DFT results

## strontium (Sr) (Im-3m, #229), (311) face, 9.4 Å thin film
PET-OMAD-S (machine-learned potential) results
surface energy per unit area: 0.3 J m⁻²

## PtIrSi2(010) slab (P21/m, #11), 7.1 Å thin film
WC results
remark: doubtful: it includes the strain energy of another functional's geometry
surface energy per unit area: 2.1 J m⁻²

## Ag3Ge(11-20) slab (P-6m2, #187), 5.7 Å thin film
DFT (PBE) results
remark: doubtful: it includes the strain energy of another functional's geometry
surface energy per unit area: 0.8 J m⁻²

## chalcopyrite CuGaS2 (I-42d), (110) surface, 9.5 Å film
rVV10 results
remark: doubtful: it includes the strain energy of another functional's geometry
surface energy per unit area: 0.7 J m⁻²

## AuCdSb (F-43m), (110) surface, 9.4 Å film
PET-OMat-S (machine-learned potential) results
surface energy per unit area: 0.2 J m⁻²

## cadmium monosulfide (CdS) (P63/mmc, #194), (10-10) face, 9.9 Å thin film
DFT-LDA results
remark: doubtful: it includes the strain energy of another functional's geometry
surface energy per unit area: 0.7 J m⁻²

## Ta2CrSi6 (C222), (001) surface, 12.9 Å film
DFT (PBEsol) results
remark: doubtful
surface energy per unit area: 2.4 J m⁻²

## Al3Cu4(11-20) slab (R-3m, #166), 6.7 Å thin film
PET-OMat-S (machine-learned potential) results
surface energy per unit area: 1.2 J m⁻²

## hexagonal close-packed rhenium(11-20) slab, 8.3 Å thin film
DFT (r2SCAN) results
remark: doubtful: it includes the strain energy of another functional's geometry
surface energy per unit area: 3.2 J m⁻²

## ordered W0.5Mo0.5Si2(100) slab (C2/m, #12), 15.6 Å thin film
DFT (PBEsol) results
surface energy per unit area: 2.7 J m⁻²

## platinum diantimonide (PtSb2) (P-3m1, #164), (11-20) face, 9.8 Å thin film
PET-MAD-S 1.6 (machine-learned potential) results
surface energy per unit area: 0.9 J m⁻²

## fcc elemental ruthenium(110) slab, 6.7 Å thin film
optB86b-vdW results
remark: doubtful: it includes the strain energy of another functional's geometry
surface energy per unit area: 3.3 J m⁻²

## Ga4AlAs5 (I-4), (100) surface, 18.0 Å film
DFT (PBEsol) results
surface energy per unit area: 1.0 J m⁻²

## Ni4Fe3(001) slab (C2/m, #12), 11.6 Å thin film
SevenNet-0 (machine-learned potential) results
surface energy per unit area: 1.5 J m⁻²

## diindium trioxide (In2O3) (C2/m, #12), (001) face, 6.6 Å thin film
MACE-MPA-0 (machine-learned potential) results
surface energy per unit area: 0.7 J m⁻²

## CoNi4 (C2/m), (001) surface, 5.2 Å film
WC results
remark: doubtful: it includes the strain energy of another functional's geometry
surface energy per unit area: 3.0 J m⁻²